Calculated properties

Mg2SbN (space group P63/mmc)
functional: r2SCAN+rVV10
magnetic moment per atom: 0.00 μ_B/atom